DFT results

According to HSEsol, Br2Cl4Cs2Pt in I4/mmm has an atomic volume of 31.0 Å^3/atom. According to HSE06, Al2Ga4O9 in C2/m has a heat of formation of -2.34 eV/atom. At the r²SCAN level, AgZr6C3S6 in P-31m shows an incompressibility of 71 GPa. At the r2SCAN+U level, wolframite NiO4W (face: (0 0 1)) shows a ΔG(OH* → O*) of 2.28 eV and an OH adsorption free energy of 1.28 eV.